Computed values

Q: What does r2SCAN+D3(BJ)-ATM give for Sr$_8$N$_4$Se (space group F$\bar{4}$3m) (remark: doubtful)?
A: The CBM effective mass is 1.19 m_0.

Task: estimate the HLE17 result for BaBeSnO$_4$ (space group Cm).
Answer: computed bandgap energy 3.69 eV

Q: What does DD-r2SCANH give for NaKSe (space group P4/nmm)?
A: The computed bandgap energy is 3.22 eV.

Q: What does r2SCAN+SOC give for ordered In$_{0.4}$Al$_{0.6}$N (space group R$\bar{3}$m) (remark: doubtful: it includes the strain energy of another functional's geometry)?
A: The formation energy from the elements is -0.69 eV per atom.

Task: estimate the DFT (PBEsol) result for SrAgTeCl (space group P4/nmm).
Answer: volume per atom 25.5 A^3/atom

Task: estimate the SCAN+rVV10 result for Pt3Ga (space group Fmmm).
Answer: density of states within about 0.4 eV of the Fermi energy 0.843 states/eV per atom

Q: What does DFT (PBEsol) give for Be$_2$PN$_3$ (space group Cmc2$_1$) (at 10 GPa)?
A: The volume per atom is 7.5 A^3/atom.

Task: estimate the HSE06+D3(BJ) result for As2Se3 (space group C2/m).
Answer: computed bandgap energy 1.08 eV
Experimentally, As2Se3 (amorphous) has an optical gap of 1.76 eV (300 K, liquid quenched).

Q: What does DFT (PBEsol) give for Ir$_3$In (space group I4/mmm)?
A: The frequency of the lowest Γ-point optical mode (negative values denote imaginary frequencies) is 120.3 cm-1, the basal-plane resistivity due to electron-phonon scattering at room temperature is 30.09 uOhm cm, the ρ$_{ph}$(300 K) along c is 65.59 uOhm cm, the electron-phonon coupling constant λ is 0.346 and the electron MFP at room temperature is 7.112 nm.

Q: What does DFT (PBEsol) give for AgCu$_4$Sn (space group F$\bar{4}$3m) (remark: without LO-TO splitting)?
A: The highest-frequency Γ mode without LO–TO splitting is 319 cm-1.

Q: What does PET-MAD-S 1.6 (machine-learned potential) give for RbKGaF$_5$ (space group Pmmm)?
A: The B$_0$ is 30 GPa.

Task: estimate the OFR2 result for Ti$_2$HfNbC$_4$ (space group P4mm).
Answer: density of states within about 0.2 eV of the Fermi energy 0.241 states/eV per atom

Task: estimate the BEEF-vdW result for SrPbCu$_2$As$_2$ (space group P$\bar{3}$m1).
Answer: formation energy from the elements -0.42 eV per atom

Task: estimate the DFT-LDA result for TiReSn$_2$S$_8$ (space group C2/m).
Answer: volume per atom 21.0 A^3/atom

Task: estimate the r2SCAN meta-GGA result for Sc$_2$Pd$_4$ZnGa (space group P4/mmm).
Answer: formation energy from the elements -0.85 eV per atom

Task: estimate the HISS result for CaMgAgLa (space group Imm2).
Answer: volume per atom 29.4 A^3/atom